DFT results

At the r2SCAN+D3(BJ) level, PS$_2$ (No. 12) shows an average P-site bond length (5 nearest neighbors) of 2.412 angstrom.